{"compound": "MgCr2F12", "space_group": "P-1", "method": "r²SCAN+U+rVV10", "magnitude of the Cr quadrupole coupling constant [MHz]": 38.7, "highest nuclear quadrupole resonance frequency of chromium [MHz]": 20.0}
{"compound": "Ta2MnPt9", "space_group": "P4/mmm", "method": "r2SCAN", "magnitude of the Mn quadrupole coupling constant [MHz]": 11.0, "highest nuclear quadrupole resonance frequency of manganese [MHz]": 3.31}
{"compound": "Zr3Rh2PdIn2Al", "space_group": "Amm2", "method": "r2SCAN", "magnitude of the Al quadrupole coupling constant [MHz]": 3.60, "highest nuclear quadrupole resonance frequency of aluminum [MHz]": 1.06}
{"compound": "LiMgAlH6", "space_group": "P321", "method": "r2SCAN", "magnitude of the Mg quadrupole coupling constant [MHz]": 1.68, "highest nuclear quadrupole resonance frequency of magnesium [MHz]": 0.503}
{"compound": "LaCoSi", "space_group": "P4/nmm", "method": "r²SCAN+rVV10", "magnitude of the Co quadrupole coupling constant [MHz]": 54.0, "highest nuclear quadrupole resonance frequency of cobalt [MHz]": 11.1, "Si-site Vzz [×10²¹ V/m²]": 0.85, "Si quadrupolar asymmetry parameter ηQ": 0.47}
{"compound": "Ti2Ta2Co", "space_group": "I4/mmm", "method": "r2SCAN", "magnitude of the Ta quadrupole coupling constant [MHz]": 768, "highest nuclear quadrupole resonance frequency of tantalum [MHz]": 165, "Co-site Vzz [×10²¹ V/m²]": -4.10, "Co quadrupolar asymmetry parameter ηQ": 0.00, "magnitude of the Co quadrupole coupling constant [MHz]": 41.6, "highest nuclear quadrupole resonance frequency of cobalt [MHz]": 8.92}
{"compound": "LaNi2Sn2", "space_group": "I4/mmm", "method": "r2SCAN", "magnitude of the Ni quadrupole coupling constant [MHz]": 0.629, "highest nuclear quadrupole resonance frequency of nickel [MHz]": 0.314, "Sn-site Vzz [×10²¹ V/m²]": 13.6, "Sn quadrupolar asymmetry parameter ηQ": 0.00}
{"compound": "CoZnSb6", "space_group": "C2/m", "method": "r²SCAN+rVV10", "magnitude of the Zn quadrupole coupling constant [MHz]": 3.75, "highest nuclear quadrupole resonance frequency of zinc [MHz]": 1.02}
{"compound": "C18H28Br2O2", "space_group": "P-1", "method": "r²SCAN+rVV10", "magnitude of the Br quadrupole coupling constant [MHz]": 568, "highest nuclear quadrupole resonance frequency of bromine [MHz]": 285}
{"compound": "LaRuGa", "space_group": "C2/m", "method": "r2SCAN", "magnitude of the Ru quadrupole coupling constant [MHz]": 197, "highest nuclear quadrupole resonance frequency of ruthenium [MHz]": 56.0, "Ga-site Vzz [×10²¹ V/m²]": 10.8, "Ga quadrupolar asymmetry parameter ηQ": 0.76, "magnitude of the Ga quadrupole coupling constant [MHz]": 44.7, "highest nuclear quadrupole resonance frequency of gallium [MHz]": 24.4}
{"compound": "Ta2NbIn", "space_group": "P4/mmm", "method": "r2SCAN", "magnitude of the Nb quadrupole coupling constant [MHz]": 33.3, "highest nuclear quadrupole resonance frequency of niobium [MHz]": 5.55, "In-site Vzz [×10²¹ V/m²]": 3.74, "In quadrupolar asymmetry parameter ηQ": 0.00, "magnitude of the In quadrupole coupling constant [MHz]": 69.8, "highest nuclear quadrupole resonance frequency of indium [MHz]": 11.6}
{"compound": "NiPd4Zn", "space_group": "P4/mmm", "method": "r2SCAN", "magnitude of the Zn quadrupole coupling constant [MHz]": 4.27, "highest nuclear quadrupole resonance frequency of zinc [MHz]": 1.28}
{"compound": "Sc12Co6Ga", "space_group": "Im-3", "method": "r2SCAN", "magnitude of the Co quadrupole coupling constant [MHz]": 54.9, "highest nuclear quadrupole resonance frequency of cobalt [MHz]": 11.1, "Ga-site Vzz [×10²¹ V/m²]": 0.00}
{"compound": "LaAu3In4", "space_group": "P4/mmm", "method": "r2SCAN", "magnitude of the In quadrupole coupling constant [MHz]": 44.9, "highest nuclear quadrupole resonance frequency of indium [MHz]": 7.42}
{"compound": "KCrF3", "space_group": "P4/mmm", "method": "r²SCAN+U", "magnitude of the Cr quadrupole coupling constant [MHz]": 34.2, "highest nuclear quadrupole resonance frequency of chromium [MHz]": 17.1}
{"compound": "CuCo2Br6", "space_group": "C2/c", "method": "r²SCAN+U+rVV10", "magnitude of the Co quadrupole coupling constant [MHz]": 20.6, "highest nuclear quadrupole resonance frequency of cobalt [MHz]": 4.39}
{"compound": "VGa", "space_group": "P21/m", "method": "r2SCAN", "magnitude of the Ga quadrupole coupling constant [MHz]": 17.3, "highest nuclear quadrupole resonance frequency of gallium [MHz]": 9.83}
{"compound": "Ni2Pd6Zn", "space_group": "Fmmm", "method": "r2SCAN", "magnitude of the Zn quadrupole coupling constant [MHz]": 2.87, "highest nuclear quadrupole resonance frequency of zinc [MHz]": 0.861}
{"compound": "KBe2AlF8", "space_group": "R-3m", "method": "r2SCAN", "magnitude of the Be quadrupole coupling constant [MHz]": 0.599, "highest nuclear quadrupole resonance frequency of beryllium [MHz]": 0.300, "Al-site Vzz [×10²¹ V/m²]": -0.011, "Al quadrupolar asymmetry parameter ηQ": 0.00, "magnitude of the Al quadrupole coupling constant [MHz]": 0.037, "highest nuclear quadrupole resonance frequency of aluminum [MHz]": 0.011}
{"compound": "SrMgAl2Sn", "space_group": "Imm2", "method": "r2SCAN", "magnitude of the Mg quadrupole coupling constant [MHz]": 4.09, "highest nuclear quadrupole resonance frequency of magnesium [MHz]": 1.15, "Sn-site Vzz [×10²¹ V/m²]": -13.8, "Sn quadrupolar asymmetry parameter ηQ": 0.20}
{"compound": "MgPdGa3", "space_group": "P21/c", "method": "r2SCAN", "magnitude of the Pd quadrupole coupling constant [MHz]": 63.3, "highest nuclear quadrupole resonance frequency of palladium [MHz]": 18.3}
{"compound": "HfIn", "space_group": "C2/m", "method": "r2SCAN", "magnitude of the In quadrupole coupling constant [MHz]": 302, "highest nuclear quadrupole resonance frequency of indium [MHz]": 49.9}
{"compound": "SC16 GaAs", "space_group": "Pa-3", "method": "r2SCAN", "magnitude of the As quadrupole coupling constant [MHz]": 56.5, "highest nuclear quadrupole resonance frequency of arsenic [MHz]": 28.2}
{"compound": "Hf4ON", "space_group": "I41md", "method": "r2SCAN", "magnitude of the N quadrupole coupling constant [MHz]": 0.422, "highest nuclear quadrupole resonance frequency of nitrogen [MHz]": 0.322}